Simulation summary

Calculations on (001)-oriented polar orthorhombic Hf$_{0.5}$Zr$_{0.5}$O$_{2}$ (space group Pca2_1) between short-circuited tantalum-terminated TaN(111) electrodes (8-cation-layer single-domain film, chemically ordered alloy, rock-salt TaN electrodes strained to match it, abrupt interfaces, polarization relative to cubic fluorite, F-enriched top interface (1/2 atom added per outermost cation), polarized toward the top electrode) with RPBE on r²SCAN+rVV10 geometries (remark: not checked against measurements; an electrode reconstructed; an electrode reconstructed in the reference capacitor) yield a shift of the top interface's electron barrier from the stoichiometric interface's of -0.93 eV.
With r²SCAN+rVV10, we obtain for (001)-oriented polar orthorhombic ZrO$_{2}$ (space group Pca2_1) between short-circuited titanium-terminated TiN(111) electrodes (8 cation planes thick, rock-salt TiN strained to fit the film, abrupt single-domain model, polarization counted from cubic fluorite, with 1 O removed for each outermost cation at its top interface, polarized away from the top interface) (remark: not checked against measurements; a band edge is near the Fermi level in r2SCAN+rVV10, so carriers may spill into the film; electrons in the film probably pin an interface's barrier; a band edge is near the Fermi level in r2SCAN+rVV10, so carriers may spill into the film in the reference capacitor; electrons in the film probably pin an interface's barrier in the reference capacitor) a shift of the top interface's electron barrier from the stoichiometric interface's of 0.30 eV.